At the GFN1-xTB (tight binding) level, Sn2SiGe3 [Cm] shows a volume of 26.4 Å³ per atom. According to DFT-PBEsol, the (010) surface of YSc3InN5 [Imm2] (4.6 Å film) has an electron affinity of 2.76 eV. According to DFT (r2SCAN), ordered Si0.5Ge0.5O2(110) [#109] (4.3 Å thick film) has a calculated band gap of 3.88 eV. According to SevenNet-l3i5 (machine-learned potential), magnesium indium gallium oxide (MgInGaO4) [#74] has an energy of formation of -1.97 eV per atom. According to BLYP, the (001) surface of MgCuAl2 [Cmcm] (14.1 Å film) has a density of states within about 0.2 eV of the Fermi level of 0.371 states/eV per atom. At the DFT-PBEsol level, LaBr2Cl [#6] shows a density of 4.837 g/cm³, a mean distance to the nearest neighbour of 2.994 Å, a lattice constant a of 7.636 Å, a lattice constant b of 4.401 Å, a lattice constant c of 7.799 Å and a β of the conventional cell of 118.9 °. At the WC level, lithium metaniobate(001) [#15] (19.6 Å thick film) shows an ionization potential of 5.94 eV. At the DFT (r2SCAN) level, a neutral C vacancy defect (Vac_C) in Nb3CN2 [#187] (pure-element reservoirs, 24-atom supercell) shows a defect formation energy of 2.06 eV.